DFT results

formula & symmetry & case & theory & work function φ [eV] \\
\hline
WRuNi2 & I4/mmm & (100) surface, 5.4 Å film & optPBE-vdW & 4.81 \\